Simulation summary

Compound & Space group & System & Functional & Result \\
\hline
Ba6Y2W3O18 & R-3m & - & r2SCAN meta-GGA & ω$_{LO}$,max 848 cm⁻¹ \\
MnAg$_6$F$_{12}$ & #148 & - & r²SCAN+U & average on-site harmonic force constant for silver 99 N/m; average on-site harmonic force constant for manganese 571 N/m; average on-site harmonic force constant for fluorine 83 N/m \\
Al4Sb3As & P-43m & - & r2SCAN meta-GGA & hole polaron binding energy (Fröhlich model) 7 meV; electron Fröhlich polaron binding energy 5 meV \\
NbLuO$_4$ & #13 & at 300 K & r2SCAN meta-GGA & κ$_L$ 5.7 W/m·K; isotopically pure κ$_{ph}$ 5.7 W/m·K; lattice thermal conductivity of a polycrystal with 100 nm grains 4.2 W/m·K; phononic thermal diffusivity 2.1 mm²/s; isochoric volumetric heat capacity 2.67 MJ/(m³ K); anharmonic phonon line width in % of frequency (heat-capacity-weighted average) 2.3 \\
SbB2O4F & P32 & electrons & HSE06 with spin–orbit coupling & Seebeck coefficient at 600 K and a carrier concentration of 1e+18 cm⁻³ -741 μV/K; Seebeck coefficient at 600 K and a carrier concentration of 1e+19 cm⁻³ -543 μV/K; Seebeck coefficient at 600 K and a carrier concentration of 1e+20 cm⁻³ -345 μV/K; Seebeck coefficient at 600 K and a carrier concentration of 1e+21 cm⁻³ -151 μV/K \\
MgMn2(BO3)2 & R-3 & at 600 K & r²SCAN+U & intragrain lattice thermal conductivity along a for a grain size of 100 nm 2.3 W/m·K; b-axis lattice thermal conductivity of a single 100 nm grain 2.3 W/m·K; κ$_L$ ∥ c (within one 100 nm grain) 1.9 W/m·K \\
PrCuIn & P-62m & - & r2SCAN meta-GGA & resistivity at 300 K with current parallel to a 90 μΩ cm; ρ (I ∥ c) at 300 K 44 μΩ cm \\
AlB2-type ZrB$_2$ & #191 & - & r2SCAN meta-GGA & average Zr vibrational frequency ω$_{av}$ 236 cm⁻¹; average B vibrational frequency ω$_{av}$ 610 cm⁻¹ \\
Al$_2$AuAgO$_4$ & #187 & - & r2SCAN meta-GGA & average Ag vibrational frequency ω$_{av}$ 138 cm⁻¹; average Au vibrational frequency ω$_{av}$ 116 cm⁻¹; average Al vibrational frequency ω$_{av}$ 413 cm⁻¹; average O vibrational frequency ω$_{av}$ 502 cm⁻¹ \\
antiperovskite Sr3SnO & Pm-3m & - & r²SCAN+rVV10 & orientation-averaged linear expansion coefficient α(300 K) 14.6 ppm/K; mean α$_L$ (300–1000 K) 15.2 ppm/K; full-QHA average linear expansion coefficient α at 300 K 15.7 ppm/K; average Gruneisen parameter at 300 K 1.50; thermal pressure coefficient γ$_V$ at 300 K 2.2 MPa/K; ZPE-induced relative change in equilibrium volume 0.50 % of volume \\
Ti$_8$GeSi$_7$ & #2 & - & r2SCAN meta-GGA & r.m.s. amplitude of vibration of silicon parallel to the a axis at 298 K 0.066 Å; rms displacement of Si along the b axis at 298 K 0.066 Å; root mean square atomic displacement (Si, ∥ c, 298 K) 0.061 Å \\
SiAsTe3 & R-3 & at 300 K & r²SCAN+rVV10 & lattice thermal conductivity along the a axis 2.2 W/m·K; lattice thermal conductivity along [010] 2.2 W/m·K; lattice part of the thermal conductivity along c 0.64 W/m·K \\
BaSiN$_2$ & #64 & - & HSE06 hybrid DFT & ion-clamped dielectric constant 4.67; n 2.16; optical anisotropy Δn 0.061; electronic zero-frequency reflectivity R(0) 0.135; electronic polarizability volume 8.01 Å³ per formula unit \\
Ba$_3$BO$_3$As & #194 & - & r2SCAN meta-GGA & temperature derivative of the energy gap at 300 K -0.29 meV/K; zero-point renormalisation (ZPR) of E$_g$ -168 meV; E$_g$(300 K) − E$_g$(static lattice) -209 meV; ΔE$_g$ (0 K → 300 K) -41 meV; orientationally averaged clamped-ion permittivity 4.80 \\
AgRu(SO4)2 & C2/m & - & HSE06 hybrid DFT & ion-clamped dielectric constant 3.30; n 1.82; optical anisotropy Δn 0.133; electronic zero-frequency reflectivity R(0) 0.084; electronic polarizability volume 15.8 Å³ per formula unit \\
Ag3VTe4 & P-43m & - & r²SCAN+rVV10 and r²SCAN & k²_max (thickness-shear mode) 5.8 %; maximum e$_{31}$,f 0.27 C m⁻²; largest energy harvesting figure of merit e$_{31}$,f²/ε 0.84 GPa \\